crystal & symmetry & system & theory & RPA energy release (−ΔE) for the O2 uptake reaction [eV per molecule] \\
\hline
Mn3AlC & Pm-3m & reaction: uptake_O2 & the RPA on a reaction (on r²SCAN's orbitals) & 10.66 \\